Simulation summary

We ran DFT-r2SCAN on NbCd3 (Pm-3m) and found that its elastic stiffness coefficient c44 is 67.04 GPa, its νH is 0.287, its aggregate compressional wave velocity VP is 4.380 km s⁻¹, its transverse elastic wave velocity in the polycrystal is 2.396 km s⁻¹ and its Debye temperature from elastic constants is 295.1 K.

When CrPt4Ni3 (I4/mmm) is calculated with PET-OMat-S (machine-learned potential), the elastic stiffness coefficient c44 is 113.6 GPa, the νH is 0.314, the aggregate compressional wave velocity VP is 4.617 km s⁻¹, the transverse elastic wave velocity in the polycrystal is 2.404 km s⁻¹ and the Debye temperature from elastic constants is 336.3 K.

We ran EAM (force field) on Ti3Ni4 (I4/mmm) (on the lattice of Ti3Pd4) and found that its elastic stiffness coefficient c44 is 41.35 GPa, its νH is 0.365, its aggregate compressional wave velocity VP is 4.226 km s⁻¹, its transverse elastic wave velocity in the polycrystal is 1.950 km s⁻¹ and its Debye temperature from elastic constants is 256.9 K.

When NdIrInGa4 (P4/mmm) is calculated with SevenNet-l3i5 (machine-learned potential), the elastic stiffness coefficient c44 is 26.19 GPa, the νH is 0.357, the aggregate compressional wave velocity VP is 3.828 km s⁻¹, the transverse elastic wave velocity in the polycrystal is 1.804 km s⁻¹ and the Debye temperature from elastic constants is 222.6 K.

We ran PET-MAD-S 1.6 (machine-learned potential) on HgCdSTe (R3m) and found that its elastic stiffness coefficient c44 is 12.72 GPa, its νH is 0.354, its aggregate compressional wave velocity VP is 3.169 km s⁻¹, its transverse elastic wave velocity in the polycrystal is 1.507 km s⁻¹ and its Debye temperature from elastic constants is 161.8 K.

We ran DFT-r2SCAN on MoIr7 (P-6m2) (on the lattice of MoCo7) and found that its elastic stiffness coefficient c44 is 265.6 GPa, its νH is 0.339, its aggregate compressional wave velocity VP is 7.708 km s⁻¹, its transverse elastic wave velocity in the polycrystal is 3.801 km s⁻¹ and its Debye temperature from elastic constants is 568.9 K.

We ran MACE-MPA-0 (machine-learned potential) on In5N4As (R3m) and found that its elastic stiffness coefficient c44 is 28.27 GPa, its νH is 0.339, its Vickers hardness HV from an empirical formula is 5.018 GPa, its aggregate compressional wave velocity VP is 4.619 km s⁻¹, its transverse elastic wave velocity in the polycrystal is 2.282 km s⁻¹ and its Debye temperature from elastic constants is 289.2 K.

When zinc hexafluorotitanate (P-31c) is calculated with SevenNet-0 (machine-learned potential), the elastic stiffness coefficient c44 is 28.94 GPa, the νH is 0.117, the aggregate compressional wave velocity VP is 4.165 km s⁻¹, the transverse elastic wave velocity in the polycrystal is 2.743 km s⁻¹ and the Debye temperature from elastic constants is 376.4 K.

We ran DFT-r2SCAN on YbSb2O4I (P4/mmm) and found that its elastic stiffness coefficient c44 is 21.38 GPa, its νH is 0.244, its aggregate compressional wave velocity VP is 3.776 km s⁻¹, its transverse elastic wave velocity in the polycrystal is 2.196 km s⁻¹ and its Debye temperature from elastic constants is 284.5 K.

When Hf6ZnBi2 (P-62m) is calculated with PET-MAD-S 1.6 (machine-learned potential), the elastic stiffness coefficient c44 is 66.24 GPa, the νH is 0.288, the aggregate compressional wave velocity VP is 3.686 km s⁻¹, the transverse elastic wave velocity in the polycrystal is 2.012 km s⁻¹ and the Debye temperature from elastic constants is 238.6 K.

We ran PET-OMAD-S (machine-learned potential) on Rb2InH5 (P4/mmm) and found that its elastic stiffness coefficient c44 is 12.31 GPa, its νH is 0.213, its aggregate compressional wave velocity VP is 3.065 km s⁻¹, its transverse elastic wave velocity in the polycrystal is 1.852 km s⁻¹ and its Debye temperature from elastic constants is 228.7 K.

When VCu7 (Fm-3m) is calculated with DFT-HSE06, the elastic stiffness coefficient c44 is 73.11 GPa, the largest on-site spin moment is 2.452 μ_B, the νH is 0.333, the aggregate compressional wave velocity VP is 4.678 km s⁻¹, the transverse elastic wave velocity in the polycrystal is 2.343 km s⁻¹ and the Debye temperature from elastic constants is 336.2 K.

When FeRhAg (P4/nmm) is calculated with MACE-MPA-0 (machine-learned potential) (remark: not the ground state), the elastic stiffness coefficient c44 is 62.14 GPa, the νH is 0.330, the aggregate compressional wave velocity VP is 4.433 km s⁻¹, the transverse elastic wave velocity in the polycrystal is 2.235 km s⁻¹ and the Debye temperature from elastic constants is 303.0 K.

When Au2CuSnTe4 (I-42m) is calculated with PET-MAD-S 1.6 (machine-learned potential), the elastic stiffness coefficient c44 is 21.81 GPa, the νH is 0.384, the aggregate compressional wave velocity VP is 3.111 km s⁻¹, the transverse elastic wave velocity in the polycrystal is 1.349 km s⁻¹ and the Debye temperature from elastic constants is 145.4 K.

When Sc2AuAl3 (P3m1) is calculated with PET-MAD-S 1.6 (machine-learned potential), the elastic stiffness coefficient c44 is 63.05 GPa, the νH is 0.228, the aggregate compressional wave velocity VP is 5.249 km s⁻¹, the transverse elastic wave velocity in the polycrystal is 3.115 km s⁻¹ and the Debye temperature from elastic constants is 388.3 K.

When Li3VO4 (I4/mmm) (on the lattice of Li3NbO4) is calculated with DFT-PBEsol, the elastic stiffness coefficient c44 is 96.06 GPa, the νH is 0.113, the aggregate compressional wave velocity VP is 7.223 km s⁻¹, the transverse elastic wave velocity in the polycrystal is 4.770 km s⁻¹ and the Debye temperature from elastic constants is 751.4 K.

We ran MACE-MPA-0 (machine-learned potential) on PtPd5As (P4/mmm) and found that its elastic stiffness coefficient c44 is 61.47 GPa, its νH is 0.350, its aggregate compressional wave velocity VP is 4.413 km s⁻¹, its transverse elastic wave velocity in the polycrystal is 2.122 km s⁻¹ and its Debye temperature from elastic constants is 281.6 K.

We ran DFT-PBEsol on Mn6AlGe (P-6m2) (remark: not the ground state) and found that its elastic stiffness coefficient c44 is 32.22 GPa and its largest on-site spin moment is 1.322 μ_B.

When Cd2GePbP4 (I-4) is calculated with SevenNet-0 (machine-learned potential), the elastic stiffness coefficient c44 is 17.30 GPa, the νH is 0.377, the aggregate compressional wave velocity VP is 3.616 km s⁻¹, the transverse elastic wave velocity in the polycrystal is 1.606 km s⁻¹ and the Debye temperature from elastic constants is 182.3 K.

We ran SevenNet-l3i5 (machine-learned potential) on Mg6AgGa2 (P-62m) and found that its elastic stiffness coefficient c44 is 13.94 GPa, its νH is 0.376, its aggregate compressional wave velocity VP is 4.162 km s⁻¹, its transverse elastic wave velocity in the polycrystal is 1.856 km s⁻¹ and its Debye temperature from elastic constants is 228.7 K.

When K5PtAuO2 (P4/mmm) is calculated with AM05, the elastic stiffness coefficient c44 is 7.73 GPa, the νH is 0.300, the aggregate compressional wave velocity VP is 3.395 km s⁻¹, the transverse elastic wave velocity in the polycrystal is 1.816 km s⁻¹ and the Debye temperature from elastic constants is 199.3 K.

When In3Al4As4Sb3 (R3m) is calculated with SevenNet-0 (machine-learned potential), the elastic stiffness coefficient c44 is 15.17 GPa, the νH is 0.334, the Vickers hardness HV from an empirical formula is 2.722 GPa, the aggregate compressional wave velocity VP is 3.967 km s⁻¹, the transverse elastic wave velocity in the polycrystal is 1.982 km s⁻¹ and the Debye temperature from elastic constants is 215.8 K.

We ran PET-OMat-S (machine-learned potential) on FePt4Pd4 (I4/mmm) and found that its elastic stiffness coefficient c44 is 100.4 GPa, its νH is 0.313, its aggregate compressional wave velocity VP is 4.019 km s⁻¹, its transverse elastic wave velocity in the polycrystal is 2.098 km s⁻¹ and its Debye temperature from elastic constants is 283.5 K.

We ran EAM (force field) on PtPd5 (P-62m) and found that its elastic stiffness coefficient c44 is 40.28 GPa, its νH is 0.366, its aggregate compressional wave velocity VP is 4.423 km s⁻¹, its transverse elastic wave velocity in the polycrystal is 2.031 km s⁻¹ and its Debye temperature from elastic constants is 277.9 K.

We ran PET-OMat-S (machine-learned potential) on NbCu2Al (P4/mmm) and found that its elastic stiffness coefficient c44 is 114.3 GPa, its νH is 0.309, its aggregate compressional wave velocity VP is 5.652 km s⁻¹, its transverse elastic wave velocity in the polycrystal is 2.970 km s⁻¹ and its Debye temperature from elastic constants is 409.6 K.

We ran PET-OMAD-S (machine-learned potential) on Ga2Al5As4Bi3 (R3m) (on the lattice of Ga2Al5P4Bi3) and found that its elastic stiffness coefficient c44 is 20.44 GPa, its νH is 0.349, its aggregate compressional wave velocity VP is 4.209 km s⁻¹, its transverse elastic wave velocity in the polycrystal is 2.028 km s⁻¹ and its Debye temperature from elastic constants is 233.2 K.

We ran PET-OMat-S (machine-learned potential) on BaYCu2Ge2 (P-3m1) and found that its elastic stiffness coefficient c44 is 28.35 GPa, its νH is 0.268, its aggregate compressional wave velocity VP is 4.172 km s⁻¹, its transverse elastic wave velocity in the polycrystal is 2.350 km s⁻¹ and its Debye temperature from elastic constants is 275.8 K.

We ran MACE-MPA-0 (machine-learned potential) on Ba2NiZn3Si2 (P3m1) and found that its elastic stiffness coefficient c44 is 21.13 GPa, its νH is 0.280, its aggregate compressional wave velocity VP is 4.003 km s⁻¹, its transverse elastic wave velocity in the polycrystal is 2.212 km s⁻¹ and its Debye temperature from elastic constants is 257.1 K.

We ran PET-MAD-S 1.6 (machine-learned potential) on GaAl3BSb5 (R3m) and found that its elastic stiffness coefficient c44 is 29.84 GPa, its νH is 0.254, its Vickers hardness HV from an empirical formula is 4.914 GPa, its aggregate compressional wave velocity VP is 4.572 km s⁻¹, its transverse elastic wave velocity in the polycrystal is 2.626 km s⁻¹ and its Debye temperature from elastic constants is 289.1 K.

When Mg2Cd3S5 (I-4m2) is calculated with CHGNet 0.3.0 (machine-learned potential), the elastic stiffness coefficient c44 is 21.17 GPa, the νH is 0.390, the aggregate compressional wave velocity VP is 4.248 km s⁻¹, the transverse elastic wave velocity in the polycrystal is 1.806 km s⁻¹ and the Debye temperature from elastic constants is 208.0 K.

We ran PET-OMat-S (machine-learned potential) on Nb5C4N (R-3m) and found that its elastic stiffness coefficient c44 is 166.9 GPa, its νH is 0.277, its aggregate compressional wave velocity VP is 7.868 km s⁻¹, its transverse elastic wave velocity in the polycrystal is 4.372 km s⁻¹ and its Debye temperature from elastic constants is 644.4 K.

When V5CuSi2 (P-4m2) is calculated with PET-OMat-S (machine-learned potential), the elastic stiffness coefficient c44 is 52.05 GPa, the νH is 0.344, the aggregate compressional wave velocity VP is 6.412 km s⁻¹, the transverse elastic wave velocity in the polycrystal is 3.128 km s⁻¹ and the Debye temperature from elastic constants is 445.5 K.